Formula & Space group & Case & Functional & Remark & ΔE$_f$ [eV per atom] \\
\hline
WTiSiGe$_3$ & C2 & - & PET-MAD-S 1.6 (machine-learned potential) & - & -0.19 \\
KRb3Na2Ir2Br12 & Cm & - & r2SCAN & doubtful: it includes the strain energy of another functional's geometry & -1.44 \\
RbTlO & C2/m & - & r2SCAN & - & -1.08 \\
Rh$_2$Si & Pnma & - & r2SCAN+rVV10 & - & -0.75 \\
monoclinic ordered NiTe0.25S0.25Se1.5 & Cm & - & MS0 & doubtful: it includes the strain energy of another functional's geometry & -0.28 \\
CaRh$_2$Ge$_2$ & P4/nmm & - & r2SCAN & - & -0.79 \\
ordered Hf$_{1.5}$Zr$_{1.5}$O & P1 & - & MACE-MPA-0 (machine-learned potential) & - & -1.44 \\
AgZnPO4 & I-4 & - & RPA@r2SCAN & doubtful: it includes the strain energy of another functional's geometry & -1.81 \\
Ti$_2$GeN & P6$_3$/mmc & - & PBEsol & - & -1.36 \\
BaYAg$_2$ & P4/mmm & - & PBEsol & - & -0.26 \\
Zr$_3$S$_2$Te$_2$Se$_2$ & P1 & - & rev-vdW-DF2 & - & -1.31 \\
Sc$_3$RuGa$_2$Zn$_3$ & P$\bar{6}$2m & - & r2SCAN & - & -0.48 \\
MgAlInSnO$_6$ & R3 & - & HSE06 & - & -2.27 \\
GeBi$_2$S$_2$Te$_2$ & R3m & - & r2SCAN+rVV10 & - & -0.26 \\
NaScAs$_2$O$_7$ & C2 & - & r2SCAN & - & -2.15 \\
Ag$_5$Cu$_4$ & R3 & - & PET-MAD-S 1.6 (machine-learned potential) & - & 0.12 \\
Ag$_2$ZnSiSe$_2$Te$_2$ & Fmm2 & - & HSE06 & - & -0.35 \\
ZrFeNi$_3$Pd & R3m & - & PBEsol & - & -0.25 \\
Co$_2$AuSn$_4$ & R$\bar{3}$m & - & r2SCAN & - & 0.00 \\
Mg$_2$Ag$_3$In & Cmmm & - & r2SCAN & - & -0.17 \\
Fe2Al & I41/amd & - & MACE-MPA-0 (machine-learned potential) & - & -0.20 \\
ordered GaAs$_{0.4}$Sb$_{0.6}$ & Cm & - & SevenNet-0 (machine-learned potential) & - & -0.21 \\
Sn3PtS8 & R-3m & - & r2SCAN+D3(BJ) & - & -0.57 \\
Au$_8$In$_2$SnPbSb$_4$ & Cmmm & - & r2SCAN & - & -0.09 \\
Zn$_6$Te$_5$Se & I222 & - & r2SCAN & - & -0.44 \\
La3Mn4Sn4 & Immm & - & PBEsol & not the ground state & -0.26 \\
In$_2$ZnN & Cmcm & - & PBEsol & - & 0.24 \\
tau-Co$_{20}$Al$_3$B$_6$ & - & - & HSE06 & doubtful: it includes the strain energy of another functional's geometry & -0.15 \\
ordered Ta$_{1.5}$Nb$_{1.5}$Mo & R$\bar{3}$m & - & HSE06 & - & -0.04 \\
RuPdGaAl & F$\bar{4}$3m & - & MACE-MPA-0 (machine-learned potential) & - & -0.63 \\
LiCu$_2$Si & Fm$\bar{3}$m & - & rMS-RPBEl & doubtful: it includes the strain energy of another functional's geometry & -0.19 \\
ordered WS$_{1.5}$Te$_{0.5}$ & C2/m & two-dimensional crystal, 1L & r2SCAN+D3(BJ) & - & -0.65 \\